First-principles data

## NiCr2TiO6 (R3, rhombohedral)
r2SCAN+U results
average phonon frequency of the Ni atoms: 225 cm-1
average phonon frequency of the Cr atoms: 313 cm-1
average phonon frequency of the Ti atoms: 318 cm-1
average phonon frequency of the O atoms: 472 cm-1